compound & space group & method & static permittivity that screens a point charge \\
\hline
AgMg2GaTe4 & I-42m & r²SCAN+rVV10 & 8.9 \\
Cu6TaNbTe8 & P-4m2 & r²SCAN+rVV10 & 9.5 \\
lithium rubidium molybdate & Cc & DFT (r2SCAN) & 5.3 \\
AcSiSe3 & P21/c & r²SCAN+rVV10 & 12.5 \\
Ra2AgScO4 & P4/mmm & DFT (r2SCAN) & 18.0 \\
KGaTe2 & I-42d & r²SCAN+rVV10 & 10.9 \\
WSiO5 & P4/n & DFT (r2SCAN) & 9.5 \\